Within r2SCAN meta-GGA, a Zn atom (with a share of the trapped electrons; neighbours O at 1.96, 1.98 and 2.18 Å; nearest metal In at 2.78 Å; 4.15 Å from the defect) at interstitial H (charge -1; as a hydroxyl; nearest metals Zn at 2.4 Å, Ga at 2.5 Å, Ga at 2.7 Å, Zn at 2.9 Å and Zn at 2.9 Å) in amorphous InGaZnO4 (a-InGaZnO4) (remark: such values missed their lab check; a learned potential made the glass; it may ionize in a larger cell; metals trap two of the electrons, and in HSE06 such forms are almost never as stable as charge +1) is found to have a quadrupole coupling C_Q of ⁶⁷Zn of 23.0 MHz and a field-gradient asymmetry η of 0.41.
Within LAK on r²SCAN geometries, a Zn atom (bonded to 4 O; 2.87 Å from the defect) at interstitial H (charge -1; as H on metal; nearest metals Zn at 1.7 Å, Zn at 1.8 Å, Ga at 2.2 Å, Zn at 2.9 Å and Zn at 3.1 Å) in In-Ga-Zn oxide (amorphous, 1:1:2 metal atomic ratio) (remark: such values missed their lab check; a learned potential made the glass; usually not the lowest form at this charge; includes a lasting rearrangement of the glass; the sign means little, as η is near 1) is found to have a quadrupole coupling C_Q of ⁶⁷Zn of -22.1 MHz.
A Zn atom (bonded to 4 O; 3.97 Å from the defect) at an O vacancy holding one H (charge +1; as H on metal; the missing O was bonded to 1 Ga and 3 Zn; nearest metals Zn at 1.5 Å, Zn at 2.1 Å, Zn at 2.1 Å, Ga at 2.4 Å and Zn at 3.4 Å) in amorphous Ga-Zn oxide (Ga:Zn = 1:5) was studied in r2SCAN meta-GGA (remark: such values missed their lab check; a learned potential made the glass), where its quadrupole coupling C_Q of ⁶⁷Zn equals 11.1 MHz and its field-gradient asymmetry η equals 0.75.
Within HSE06 on r²SCAN geometries, a Zn atom (bonded to 4 O; 2.87 Å from the defect) at an O vacancy holding one H (charge -1; as H on metal; the missing O was bonded to 1 In and 3 Zn; nearest metals Zn at 1.5 Å, Zn at 1.7 Å, Zn at 1.8 Å, Zn at 2.6 Å and Zn at 2.9 Å) in amorphous In-Zn oxide (In:Zn = 1:3) (remark: such values missed their lab check; a learned potential made the glass; metals trap two of the electrons, and in HSE06 such forms are almost never as stable as charge +1) is found to have a quadrupole coupling C_Q of ⁶⁷Zn of -21.4 MHz.
Within r²SCAN with semicore states, a Zn atom (bonded to 4 O at 1.95 to 1.99 Å) (the lower in coupling of 2 such) in In-Ga-Zn oxide (amorphous, 1:1:4 metal atomic ratio) (defect-free, quenched sample 1) (remark: such values missed their lab check; a learned potential made the glass; the sign means little, as η is near 1) is found to have a quadrupole coupling C_Q of ⁶⁷Zn of -5.1 MHz.
Within r2SCAN meta-GGA, a Zn atom (bonded to 3 O; to 4 O without the defect; 1.88 Å from the defect) at an O vacancy (charge 0; the missing O was bonded to 1 In and 3 Zn; nearest metals In at 1.5 Å, Zn at 1.8 Å, Zn at 1.9 Å, Zn at 2.6 Å and Zn at 3.0 Å) in amorphous In-Ga-Zn oxide (In:Ga:Zn = 5:1:6) (remark: such values missed their lab check; a learned potential made the glass; the sign means little, as η is near 1) is found to have a quadrupole coupling C_Q of ⁶⁷Zn of -22.3 MHz and a field-gradient asymmetry η of 0.97.
A Zn atom (bonded to 4 O; 3.73 Å from the defect) at an O vacancy holding two H (charge +2; as one H on metal and a hydroxyl; the missing O was bonded to 3 In and 1 Zn; nearest metals Zn at 1.9 Å, In at 2.2 Å, In at 2.2 Å, In at 2.7 Å and Zn at 3.3 Å) in amorphous oxide of In and Zn in the atomic ratio 1:1 was studied in r2SCAN meta-GGA (remark: such values missed their lab check; a learned potential made the glass; the structure isn't a minimum in HSE06), where its quadrupole coupling C_Q of ⁶⁷Zn equals 20.6 MHz and its field-gradient asymmetry η equals 0.78.